Calculated properties

With r²SCAN, we obtain for WNi2 [Cmcm, #63] (+2% (001) biaxial strain) a maximum first-shell W–neighbour separation r_max of 2.656 Å and an ε⊥ (normal to the (001) plane) of -1.325 %.